First-principles data

* TiBi$_{4}$ intermetallic (C2/c), point defect Hf$_\text{Ti}$, 1 in 6: HSE12s density of states within about 0.4 eV of the Fermi level 0.535 states/eV per atom
* rubidium oxide (RbO$_{8}$) (C2/m), (100) surface, 7.0 Å film: PBEsol density of states within about 0.2 eV of the Fermi level 0.430 states/eV per atom